| compound | space group | theory | remark | alloy formation enthalpy from the P63/mmc parent compounds AuCoO2 and NaCoO2 [meV per atom] |
|---|---|---|---|---|
| sodium gold cobalt oxide NaAu3Co4O8 | Imm2, no. 44 | HSE06 | doubtful: the cell and its end members may not have kept one structure | 42.39 |